Calculated properties

Compound & Space group & Case & Functional & HSE06 generalized Kohn–Sham gap underlying the G₀W₀ calculation [eV] \\
\hline
tetragonal MnB$_{2}$O$_{4}$ & I-4, No. 82 & start: HSE06 & DFT (HSE06) & 5.85 \\
CoF2 & Pa-3 & - & DFT (HSE06) & 5.02 \\